Calculated properties

1. L12 Co3Pt, -0.8% isotropic strain within the (110) plane: MEAM (force field) mean atomic volume 12 Å³ per atom
2. C6Cl4O6Ru2 [C2/m], under 2 GPa: rVV10 mean atomic volume 16 Å³ per atom